## initially bare amorphous HfO2, then modified (added HF: 10.0 per nm²), recoil ejection of HF from the surface, kick along the outward normal to the group HF as a whole, which has 1 F-Hf bond to the surface and whose F lies 1.84 Å below the highest atom, 1.19 nm² cell at 0 K
r²SCAN molecular dynamics results
remark: not checked against measurements; a learned potential made the glass
estimated kinetic energy of outward center-of-mass motion of escaped HF for a recoil of 2.617 eV: 1.15 eV